SnMgTl₂Se₄ [I4̄2m], start: r²SCAN / GW (G₀W₀@r2SCAN) / calculated electronic band gap: 1.57 eV
Li2SrSnO4 [I-42m] / r2SCAN / energy cost of the most favourable interchange of two atoms of different species: 2.32 eV